Calculated properties

Task: estimate the r2SCAN+rVV10 result for KZnAs [P-6m2].
Answer: net magnetic moment 0.00 μB per atom

Q: What does r2SCAN0 give for wurtzite LiCl?
A: The net magnetic moment is 0.00 μB per atom.

Q: What does PBE give for cubic MgBa2Br6 [Fm-3m]?
A: The net magnetic moment is 0.00 μB per atom.

Q: What does r2SCAN+U give for orthorhombic MnBrCl [Pna2_1]?
A: The net magnetic moment is 0.00 μB per atom.

Task: estimate the HSE06 result for hexagonal MgNaP [P6_3/mmc].
Answer: net magnetic moment 0.00 μB per atom

Task: estimate the PBE result for Cu2ZnB2S5 [C2221].
Answer: net magnetic moment 0.00 μB per atom

Task: estimate the r2SCAN result for orthorhombic FeTiGe [Pnma].
Answer: net magnetic moment 0.68 μB per atom

Q: What does PBE+U give for monoclinic V2O3F [Pc]?
A: The net magnetic moment is 0.50 μB per atom.

Q: What does r2SCAN give for rhombohedral Ni3Sr2Se2 [R-3m]?
A: The net magnetic moment is 0.00 μB per atom.

Q: What does r2SCAN give for orthorhombic MoSc2B4 [Imm2]?
A: The net magnetic moment is 0.00 μB per atom.

Q: What does PBE give for hexagonal Sn2CoSc6 [P-62m]?
A: The net magnetic moment is 0.00 μB per atom.

Q: What does PBE give for hexagonal TiCe3P5 [P6_3/mcm]?
A: The net magnetic moment is 0.17 μB per atom.